{"formula": "In3Ga2AlP6", "sg": "C222", "xc": "WC", "calculated band gap [eV]": 1.2}
{"formula": "Sn2SiGe3", "sg": "#156", "xc": "PBEsol", "elastic constant C33 [GPa]": 121.0, "elastic constant C44 [GPa]": 32.57, "Poisson's ratio (Hill average)": 0.252, "Vickers hardness (empirical estimate) [GPa]": 5.294, "longitudinal speed of sound in a polycrystal [km/s]": 4.543, "transverse speed of sound in a polycrystal [km/s]": 2.615}